Relaxed structures from a DFT study of aniline adsorbed on GaN(0001), with three Cl for every four top Ga atoms

They can include metastable forms and reference structures, such as a clean host or a free molecule. Learned potentials proposed many of the starting structures, and made any amorphous part.

A slab (C6Cl9Ga48H16N49), relaxed in r2SCAN+rVV10 with the first 57 atoms held:
128
Lattice="11.0056 0 0 -5.5028 9.5311 0 0 0 33" pbc="T T F"
H 1.829 0.009 5
H -0.906 1.589 5
H 1.829 3.167 5
H 7.332 3.187 5
H 4.597 4.766 5
H 7.332 6.345 5
H 1.829 6.364 5
H -0.906 7.943 5
H 1.829 9.522 5
N 7.339 0.003 6.02
N 4.586 1.589 5.954
N 10.085 1.589 6.02
N 1.836 3.18 6.02
N 7.339 3.174 6.02
N -0.917 4.766 5.954
N 4.582 4.766 6.02
N -3.667 6.357 6.02
N 1.836 6.351 6.02
N -0.921 7.943 6.02
N 4.586 7.943 5.954
N -3.667 9.528 6.02
Ga 3.708 0.068 6.603
Ga 0.917 1.589 6.639
Ga 6.341 1.589 6.603
Ga 3.708 3.109 6.603
Ga -1.795 3.245 6.603
Ga 0.838 4.766 6.603
Ga 6.42 4.766 6.639
Ga -1.795 6.286 6.603
Ga 3.708 6.422 6.603
Ga 0.917 7.943 6.639
Ga 6.341 7.943 6.603
Ga 3.708 9.463 6.603
N 3.668 0 8.56
N 9.171 0 8.56
N 0.917 1.589 8.56
N 6.42 1.589 8.56
N -1.834 3.177 8.56
N 3.668 3.177 8.56
N 0.917 4.766 8.56
N 6.42 4.766 8.56
N -1.834 6.354 8.56
N 3.668 6.354 8.56
N -4.586 7.943 8.56
N 0.917 7.943 8.56
Ga 1.834 0 9.198
Ga 7.337 0 9.198
Ga -0.917 1.589 9.198
Ga 4.586 1.589 9.198
Ga 1.834 3.177 9.198
Ga 7.337 3.177 9.198
Ga -0.917 4.766 9.198
Ga 4.586 4.766 9.198
Ga -3.668 6.354 9.198
Ga 1.834 6.354 9.198
Ga -0.917 7.943 9.198
Ga 4.586 7.943 9.198
N 7.333 0.005 11.122
N -0.909 1.613 11.138
N 4.588 1.585 11.147
N 4.596 4.75 11.129
N 1.826 6.345 11.135
N -0.936 7.939 11.13
N 4.59 7.943 11.128
N -3.68 9.53 11.143
N 1.832 3.186 11.162
N 7.348 3.175 11.156
N -0.908 4.766 11.158
N 7.334 6.349 11.151
Ga 9.18 0.017 11.721
Ga 3.676 6.339 11.728
Ga 0.901 7.946 11.724
Ga 3.657 0.001 11.796
Ga 0.92 1.589 11.809
Ga 6.42 1.589 11.797
Ga -1.825 3.194 11.838
Ga 3.673 3.171 11.806
Ga 0.911 4.769 11.835
Ga 6.421 4.758 11.81
Ga -1.836 6.343 11.809
Ga 6.419 7.938 11.801
N 9.182 0.025 13.646
N 0.892 7.957 13.639
N 0.92 1.593 13.742
N 3.685 3.165 13.747
N 6.413 4.742 13.745
N 3.679 6.335 13.652
N -1.862 9.529 13.726
N 6.439 1.556 13.761
N -1.806 3.216 13.804
N 0.931 4.813 13.848
N -1.844 6.348 13.751
N 6.377 7.931 13.768
Ga 1.871 6.44 14.276
Ga 4.522 7.945 14.256
Ga 1.864 9.484 14.26
Ga -0.908 1.587 14.381
Ga 4.582 1.563 14.431
Ga 1.862 3.164 14.414
Ga 7.338 3.167 14.419
Ga 4.585 4.757 14.398
Ga 7.319 6.34 14.416
Ga -0.94 7.959 14.353
Ga -3.682 9.529 14.446
Ga -0.915 4.83 14.53
Cl 2.746 7.967 16.067
Cl -0.5 7.723 16.436
Cl 9.904 1.196 16.505
H -0.272 3.564 16.527
N -0.904 4.379 16.532
Cl 4.341 5.125 16.51
Cl -3.545 6.201 16.544
Cl 4.636 1.419 16.558
Cl 1.813 3.041 16.563
Cl 7.27 3.006 16.576
H -1.85 3.982 16.643
Cl -3.732 9.31 16.566
H 1.445 5.525 17.305
C -0.594 5.048 17.799
C 0.672 5.554 18.059
H -2.551 4.652 18.588
C -1.573 5.072 18.783
C 0.948 6.113 19.297
H 1.936 6.514 19.487
C -1.293 5.641 20.019
C -0.035 6.167 20.279
H -2.065 5.666 20.777
H 0.181 6.612 21.241

A slab (C6Cl9Ga48H16N49), relaxed in r2SCAN+rVV10 with the first 57 atoms held:
128
Lattice="11.0056 0 0 -5.5028 9.5311 0 0 0 33" pbc="T T F"
H 1.829 0.009 5
H -0.906 1.589 5
H 1.829 3.167 5
H 7.332 3.187 5
H 4.597 4.766 5
H 7.332 6.345 5
H 1.829 6.364 5
H -0.906 7.943 5
H 1.829 9.522 5
N 7.339 0.003 6.02
N 4.586 1.589 5.954
N 10.085 1.589 6.02
N 1.836 3.18 6.02
N 7.339 3.174 6.02
N -0.917 4.766 5.954
N 4.582 4.766 6.02
N -3.667 6.357 6.02
N 1.836 6.351 6.02
N -0.921 7.943 6.02
N 4.586 7.943 5.954
N -3.667 9.528 6.02
Ga 3.708 0.068 6.603
Ga 0.917 1.589 6.639
Ga 6.341 1.589 6.603
Ga 3.708 3.109 6.603
Ga -1.795 3.245 6.603
Ga 0.838 4.766 6.603
Ga 6.42 4.766 6.639
Ga -1.795 6.286 6.603
Ga 3.708 6.422 6.603
Ga 0.917 7.943 6.639
Ga 6.341 7.943 6.603
Ga 3.708 9.463 6.603
N 3.668 0 8.56
N 9.171 0 8.56
N 0.917 1.589 8.56
N 6.42 1.589 8.56
N -1.834 3.177 8.56
N 3.668 3.177 8.56
N 0.917 4.766 8.56
N 6.42 4.766 8.56
N -1.834 6.354 8.56
N 3.668 6.354 8.56
N -4.586 7.943 8.56
N 0.917 7.943 8.56
Ga 1.834 0 9.198
Ga 7.337 0 9.198
Ga -0.917 1.589 9.198
Ga 4.586 1.589 9.198
Ga 1.834 3.177 9.198
Ga 7.337 3.177 9.198
Ga -0.917 4.766 9.198
Ga 4.586 4.766 9.198
Ga -3.668 6.354 9.198
Ga 1.834 6.354 9.198
Ga -0.917 7.943 9.198
Ga 4.586 7.943 9.198
N 1.846 0.002 11.141
N 7.307 0.015 11.128
N 4.575 1.58 11.145
N 10.085 1.579 11.143
N 1.828 3.184 11.145
N 7.363 3.196 11.148
N -0.902 4.76 11.143
N 1.865 6.366 11.133
N 7.306 6.361 11.144
N -0.919 7.911 11.128
N 4.583 7.956 11.143
N 4.59 4.735 11.152
Ga 9.134 0 11.775
Ga 0.918 1.586 11.776
Ga 6.41 1.624 11.776
Ga -1.804 3.177 11.818
Ga 3.654 3.151 11.82
Ga 0.936 4.794 11.784
Ga 6.419 4.762 11.817
Ga -1.862 6.327 11.768
Ga 3.708 6.348 11.786
Ga 0.917 7.939 11.756
Ga -4.597 7.967 11.81
Ga -1.816 9.501 11.78
N 9.055 0.013 13.716
N 0.918 1.583 13.702
N 6.39 1.672 13.707
N 0.982 4.849 13.732
N -1.896 6.285 13.694
N 3.766 6.346 13.724
N 0.915 7.936 13.684
N -1.789 9.43 13.726
N 3.627 3.108 13.793
N -1.752 3.176 13.788
N 6.42 4.758 13.769
N -4.614 8.008 13.77
Ga 7.22 0.035 14.335
Ga -0.897 7.819 14.334
Ga 1.871 0.038 14.389
Ga 4.566 1.5 14.446
Ga 10.109 1.529 14.388
Ga 1.774 3.181 14.391
Ga 7.385 3.199 14.41
Ga 4.588 4.713 14.412
Ga -0.837 4.795 14.441
Ga 1.927 6.428 14.35
Ga 7.291 6.376 14.391
Ga 4.54 8.021 14.445
Cl 10.479 0.186 16.239
Cl 6.002 0.328 16.262
Cl 2.764 0.946 16.297
Cl 0.521 3.44 16.292
Cl -0.591 6.572 16.258
Cl 2.714 7.264 16.301
Cl 7.849 3.201 16.536
Cl 4.419 4.269 16.541
Cl 7.024 6.74 16.521
H 5.495 6.216 18.892
H 3.827 6.262 18.861
N 4.665 6.664 19.25
C 4.7 8.047 19.29
H 2.561 8.278 19.252
C 3.514 8.794 19.305
C 9.056 0.646 19.395
H 8.125 1.202 19.4
H -4.158 8.165 19.382
C 5.921 8.73 19.38
C 0.444 0.582 19.475
H 1.4 1.089 19.544
C -0.735 1.32 19.477
H -0.71 2.4 19.55

A slab (C6Cl9Ga48H16N49), relaxed in r2SCAN+rVV10 with the first 57 atoms held:
128
Lattice="11.0056 0 0 -5.5028 9.5311 0 0 0 33" pbc="T T F"
H 1.829 0.009 5
H -0.906 1.589 5
H 1.829 3.167 5
H 7.332 3.187 5
H 4.597 4.766 5
H 7.332 6.345 5
H 1.829 6.364 5
H -0.906 7.943 5
H 1.829 9.522 5
N 7.339 0.003 6.02
N 4.586 1.589 5.954
N 10.085 1.589 6.02
N 1.836 3.18 6.02
N 7.339 3.174 6.02
N -0.917 4.766 5.954
N 4.582 4.766 6.02
N -3.667 6.357 6.02
N 1.836 6.351 6.02
N -0.921 7.943 6.02
N 4.586 7.943 5.954
N -3.667 9.528 6.02
Ga 3.708 0.068 6.603
Ga 0.917 1.589 6.639
Ga 6.341 1.589 6.603
Ga 3.708 3.109 6.603
Ga -1.795 3.245 6.603
Ga 0.838 4.766 6.603
Ga 6.42 4.766 6.639
Ga -1.795 6.286 6.603
Ga 3.708 6.422 6.603
Ga 0.917 7.943 6.639
Ga 6.341 7.943 6.603
Ga 3.708 9.463 6.603
N 3.668 0 8.56
N 9.171 0 8.56
N 0.917 1.589 8.56
N 6.42 1.589 8.56
N -1.834 3.177 8.56
N 3.668 3.177 8.56
N 0.917 4.766 8.56
N 6.42 4.766 8.56
N -1.834 6.354 8.56
N 3.668 6.354 8.56
N -4.586 7.943 8.56
N 0.917 7.943 8.56
Ga 1.834 0 9.198
Ga 7.337 0 9.198
Ga -0.917 1.589 9.198
Ga 4.586 1.589 9.198
Ga 1.834 3.177 9.198
Ga 7.337 3.177 9.198
Ga -0.917 4.766 9.198
Ga 4.586 4.766 9.198
Ga -3.668 6.354 9.198
Ga 1.834 6.354 9.198
Ga -0.917 7.943 9.198
Ga 4.586 7.943 9.198
N 1.852 0.018 11.137
N -0.914 1.581 11.146
N 1.836 3.179 11.138
N 7.345 3.164 11.127
N 4.582 4.76 11.124
N -3.663 6.353 11.133
N 1.812 6.368 11.133
N 4.584 7.949 11.13
N 4.59 1.585 11.156
N -0.925 4.773 11.155
N -0.92 7.94 11.158
N 1.833 9.519 11.16
Ga 6.426 4.75 11.729
Ga 3.65 6.356 11.724
Ga -4.577 7.96 11.729
Ga 0.92 1.598 11.804
Ga 6.427 1.586 11.807
Ga -1.83 3.171 11.799
Ga 3.666 3.171 11.791
Ga 0.917 4.767 11.793
Ga -1.837 6.361 11.819
Ga 0.901 7.943 11.839
Ga -1.821 9.528 11.83
Ga 3.671 9.529 11.808
N 3.641 6.35 13.648
N 0.93 1.606 13.735
N 6.444 1.588 13.747
N 9.174 3.157 13.731
N 6.42 4.739 13.651
N 0.918 4.77 13.718
N -4.575 7.971 13.653
N 3.686 3.2 13.751
N -1.891 6.358 13.811
N 0.878 7.934 13.802
N -1.81 9.522 13.791
N 3.692 9.492 13.781
Ga 4.602 4.807 14.233
Ga 7.245 6.345 14.269
Ga 4.614 7.88 14.276
Ga 1.835 0.024 14.363
Ga -0.897 1.587 14.439
Ga 4.611 1.607 14.415
Ga 1.832 3.195 14.435
Ga 7.354 3.175 14.406
Ga -0.916 4.734 14.393
Ga 1.824 6.337 14.399
Ga 1.843 9.524 14.422
Ga -0.946 7.906 14.52
Cl 5.501 6.42 16.072
Cl 7.245 3.688 16.497
Cl -0.763 4.968 16.494
Cl 2.282 6.473 16.503
N -0.886 8.23 16.548
Cl -3.797 9.263 16.502
Cl 7.424 0.104 16.581
Cl -0.889 1.626 16.569
Cl 4.653 1.735 16.567
Cl 1.974 3.26 16.558
H 0.069 8.614 16.64
H -1.481 9.066 16.6
H -3.136 6.896 17.344
C -1.133 7.516 17.808
C -2.355 6.923 18.087
H 0.832 7.98 18.535
C -0.119 7.513 18.755
C -2.558 6.313 19.315
H 7.497 5.834 19.516
C -0.326 6.894 19.981
C -1.545 6.294 20.266
H 0.473 6.885 20.712
H -1.703 5.808 21.22

A slab (C6Cl9Ga48H16N49), relaxed in r2SCAN+rVV10 with the first 57 atoms held:
128
Lattice="11.0056 0 0 -5.5028 9.5311 0 0 0 33" pbc="T T F"
H 1.829 0.009 5
H -0.906 1.589 5
H 1.829 3.167 5
H 7.332 3.187 5
H 4.597 4.766 5
H 7.332 6.345 5
H 1.829 6.364 5
H -0.906 7.943 5
H 1.829 9.522 5
N 7.339 0.003 6.02
N 4.586 1.589 5.954
N 10.085 1.589 6.02
N 1.836 3.18 6.02
N 7.339 3.174 6.02
N -0.917 4.766 5.954
N 4.582 4.766 6.02
N -3.667 6.357 6.02
N 1.836 6.351 6.02
N -0.921 7.943 6.02
N 4.586 7.943 5.954
N -3.667 9.528 6.02
Ga 3.708 0.068 6.603
Ga 0.917 1.589 6.639
Ga 6.341 1.589 6.603
Ga 3.708 3.109 6.603
Ga -1.795 3.245 6.603
Ga 0.838 4.766 6.603
Ga 6.42 4.766 6.639
Ga -1.795 6.286 6.603
Ga 3.708 6.422 6.603
Ga 0.917 7.943 6.639
Ga 6.341 7.943 6.603
Ga 3.708 9.463 6.603
N 3.668 0 8.56
N 9.171 0 8.56
N 0.917 1.589 8.56
N 6.42 1.589 8.56
N -1.834 3.177 8.56
N 3.668 3.177 8.56
N 0.917 4.766 8.56
N 6.42 4.766 8.56
N -1.834 6.354 8.56
N 3.668 6.354 8.56
N -4.586 7.943 8.56
N 0.917 7.943 8.56
Ga 1.834 0 9.198
Ga 7.337 0 9.198
Ga -0.917 1.589 9.198
Ga 4.586 1.589 9.198
Ga 1.834 3.177 9.198
Ga 7.337 3.177 9.198
Ga -0.917 4.766 9.198
Ga 4.586 4.766 9.198
Ga -3.668 6.354 9.198
Ga 1.834 6.354 9.198
Ga -0.917 7.943 9.198
Ga 4.586 7.943 9.198
N 1.837 0.003 11.149
N 7.319 0.01 11.128
N 4.584 1.579 11.143
N 10.089 1.583 11.149
N 7.371 3.203 11.142
N 4.591 4.725 11.144
N -0.907 4.77 11.146
N 1.853 6.363 11.13
N 7.3 6.37 11.143
N -0.917 7.922 11.127
N 4.577 7.949 11.145
N 1.83 3.179 11.15
Ga 9.145 0.002 11.782
Ga 0.917 1.589 11.809
Ga 6.428 1.625 11.756
Ga 3.657 3.144 11.823
Ga -1.8 3.183 11.82
Ga 0.932 4.786 11.785
Ga 6.421 4.766 11.811
Ga -1.869 6.345 11.761
Ga 3.696 6.329 11.762
Ga 0.917 7.942 11.759
Ga 6.398 7.968 11.82
Ga -1.823 9.508 11.779
N 9.085 0.008 13.729
N 0.916 1.59 13.742
N 6.445 1.675 13.676
N 0.966 4.831 13.734
N -1.917 6.337 13.686
N 3.729 6.293 13.689
N 0.917 7.94 13.694
N -1.801 9.456 13.721
N 3.648 3.086 13.801
N -1.742 3.203 13.795
N 6.421 4.767 13.754
N 6.352 8.006 13.795
Ga 7.245 0.037 14.342
Ga 1.907 6.412 14.345
Ga -0.903 7.855 14.346
Ga 1.857 0.028 14.42
Ga 4.632 1.495 14.387
Ga 10.101 1.553 14.43
Ga 1.8 3.18 14.432
Ga 7.394 3.218 14.408
Ga 4.596 4.695 14.41
Ga -0.863 4.848 14.379
Ga 7.273 6.382 14.414
Ga 4.487 7.955 14.385
Cl 5.843 0.37 16.191
Cl -0.505 6.462 16.217
Cl 2.885 7.443 16.22
Cl 2.556 0.496 16.442
Cl 10.186 0.694 16.449
Cl 7.797 3.274 16.531
Cl 1.062 3.529 16.469
Cl 4.477 4.321 16.543
Cl 7.024 6.686 16.54
H 2.609 1.59 19.042
H 3.578 2.953 18.966
C 7.006 0.996 19.32
C 4.597 1.224 19.306
H 7.985 1.461 19.305
C 5.875 1.797 19.295
N 3.468 2.024 19.341
H 5.973 2.877 19.263
C -1.014 9.357 19.341
H 0.017 7.487 19.405
H 2.279 8.518 19.386
C 0.125 8.566 19.37
H -1.997 8.899 19.353
C 1.393 9.139 19.357

A slab (Cl9Ga48H9N48), relaxed in r2SCAN+rVV10 with the first 57 atoms held:
114
Lattice="11.0056 0 0 -5.5028 9.5311 0 0 0 29" pbc="T T F"
H 1.829 0.009 5
H -0.906 1.589 5
H 1.829 3.167 5
H 7.332 3.187 5
H 4.597 4.766 5
H 7.332 6.345 5
H 1.829 6.364 5
H -0.906 7.943 5
H 1.829 9.522 5
N 7.339 0.003 6.02
N 4.586 1.589 5.954
N 10.085 1.589 6.02
N 1.836 3.18 6.02
N 7.339 3.174 6.02
N -0.917 4.766 5.954
N 4.582 4.766 6.02
N -3.667 6.357 6.02
N 1.836 6.351 6.02
N -0.921 7.943 6.02
N 4.586 7.943 5.954
N -3.667 9.528 6.02
Ga 3.708 0.068 6.603
Ga 0.917 1.589 6.639
Ga 6.341 1.589 6.603
Ga 3.708 3.109 6.603
Ga -1.795 3.245 6.603
Ga 0.838 4.766 6.603
Ga 6.42 4.766 6.639
Ga -1.795 6.286 6.603
Ga 3.708 6.422 6.603
Ga 0.917 7.943 6.639
Ga 6.341 7.943 6.603
Ga 3.708 9.463 6.603
N 3.668 0 8.56
N 9.171 0 8.56
N 0.917 1.589 8.56
N 6.42 1.589 8.56
N -1.834 3.177 8.56
N 3.668 3.177 8.56
N 0.917 4.766 8.56
N 6.42 4.766 8.56
N -1.834 6.354 8.56
N 3.668 6.354 8.56
N -4.586 7.943 8.56
N 0.917 7.943 8.56
Ga 1.834 0 9.198
Ga 7.337 0 9.198
Ga -0.917 1.589 9.198
Ga 4.586 1.589 9.198
Ga 1.834 3.177 9.198
Ga 7.337 3.177 9.198
Ga -0.917 4.766 9.198
Ga 4.586 4.766 9.198
Ga -3.668 6.354 9.198
Ga 1.834 6.354 9.198
Ga -0.917 7.943 9.198
Ga 4.586 7.943 9.198
N 7.336 0.009 11.142
N -0.881 1.588 11.145
N 4.551 1.588 11.136
N 1.834 3.186 11.141
N 7.336 3.168 11.143
N -0.952 4.765 11.136
N 4.622 4.765 11.144
N 1.834 6.345 11.142
N -3.669 6.363 11.142
N -0.881 7.942 11.144
N 4.551 7.943 11.136
N -3.669 9.523 11.141
Ga 9.172 0.022 11.789
Ga 0.955 1.589 11.816
Ga 6.382 1.588 11.762
Ga 3.67 3.2 11.787
Ga 9.173 3.154 11.79
Ga 0.88 4.765 11.762
Ga 6.458 4.766 11.816
Ga 3.671 6.331 11.788
Ga -1.832 6.376 11.789
Ga 0.955 7.942 11.816
Ga 6.382 7.944 11.762
Ga -1.833 9.508 11.788
N 9.177 0.057 13.733
N 6.32 1.587 13.688
N 9.178 3.118 13.734
N 3.676 3.235 13.731
N 0.82 4.764 13.686
N 3.677 6.295 13.732
N -1.826 6.411 13.733
N 6.321 7.945 13.688
N -1.828 9.471 13.731
N 1.022 1.589 13.783
N 6.527 4.766 13.783
N 1.023 7.941 13.783
Ga 7.357 0.079 14.402
Ga -0.84 1.587 14.425
Ga 4.494 1.587 14.36
Ga 7.357 3.096 14.401
Ga 1.856 3.256 14.401
Ga -1.004 4.764 14.363
Ga 4.665 4.764 14.425
Ga 1.856 6.273 14.4
Ga -3.647 6.435 14.398
Ga -0.839 7.942 14.425
Ga 4.496 7.942 14.362
Ga -3.647 9.453 14.404
Cl 7.476 1.592 16.273
Cl 1.973 4.769 16.272
Cl -3.529 7.926 16.273
Cl 3.603 1.584 16.384
Cl -1.844 4.762 16.401
Cl 3.633 7.936 16.393
Cl -0.201 1.568 16.516
Cl 5.301 4.743 16.517
Cl -0.201 7.963 16.517
